DFT results

BaCuFeF7 (Cc) by r2SCAN+U and HSE06 -> maximum polar-mode LO frequency ωLO 605 1/cm
NiSi2P3 (Imm2) by r²SCAN -> superconducting critical temperature Tc at μ* = 0.10 0.00 K, superconducting critical temperature Tc at μ* = 0.16 0.00 K
La2MgPtO6 (P21/c), at 600 K by r²SCAN -> phonon thermal conductivity (κph) 2.6 W m-1 K-1, monoisotopic lattice thermal conductivity 2.6 W m-1 K-1, phonon thermal conductivity κph in grains of size 100 nm 2.1 W m-1 K-1, thermal diffusivity α (lattice only) 0.84 mm²/s, CV/V 3.11 MJ/(m³ K), heat-capacity-weighted mean anharmonic linewidth relative to frequency (%) 4.9
Ba2PbO3 (P-1, no. 2) by r²SCAN -> average on-site force constant of Ba 98 N/m, average on-site force constant of Pb 215 N/m, average on-site force constant of O 101 N/m
CrSn2F6 (P-1, no. 2) by HSE06 -> optical permittivity ε_opt 3.13, refractive index n 1.77, Δn 0.127, below-bandgap Fresnel reflectance 0.077, electronic polarizability 13.8 Å³ per formula unit
MnPdAsO6 (C2/c, no. 15), at 300 K by r2SCAN+U -> median speed of the phonons responsible for heat conduction along the easiest heat-flow direction 3.2 km/s, median lifetime of heat-carrying phonons along the direction of highest thermal conductivity 8.8 ps
Sr2IrPt3Al4 (P-4m2, no. 115) by r²SCAN -> median phonon energy weighted by contribution to the resistivity at 77 K 9.5 meV
Bi2ZnPdO6 (R3, no. 146) by r2SCAN with spin–orbit coupling (remark: The undoped crystal's own electrons and holes change the coefficient by 10 μV/K or more up to 10¹⁸ per cm³ at 600 K and up to 10¹⁹ at 900 K, and the second set's often at heavier doping and lower temperature too. Those values, of which some even have their sign reversed, hang on the gap, and on giving electrons and holes the same relaxation time. r2SCAN usually makes a gap too narrow. HSE06 gives these bands a gap of 1.74 eV) -> Seebeck tensor component Saa at 600 K without doping -606 μV K⁻¹, Seebeck tensor component Saa at 900 K without doping -424 μV K⁻¹, Seebeck coefficient Sc of the undoped material at 600 K -423 μV K⁻¹, Seebeck coefficient Sc of the undoped material at 900 K -342 μV K⁻¹